Crystal & Space group & Case & Method & Result \\
\hline
Al6P3AsSb2 & No. 156 & +1% [0001] uniaxial strain & r2SCAN & lowest optical phonon at the zone centre (negative if imaginary) 41.53 cm⁻¹; mean lattice thermal conductivity at 300 K 26.22 W/(m K); lattice thermal conductivity across the c axis at 300 K 33.90 W/(m K); mean lattice thermal conductivity at 300 K with a single isotope of each element 26.44 W/(m K) \\
Al3N2As & No. 156 & in the unit cell of Al3N2P & PBEsol & lowest optical phonon at the zone centre (negative if imaginary) 38.25 cm⁻¹ \\
bismuth oxyselenide & No. 139 & +2% (100) biaxial strain & LDA & lowest optical phonon at the zone centre (negative if imaginary) -25.24 cm⁻¹ \\
ordered In0.8Al0.2As & No. 119 & - & PBEsol & lowest optical phonon at the zone centre (negative if imaginary) 43.16 cm⁻¹ \\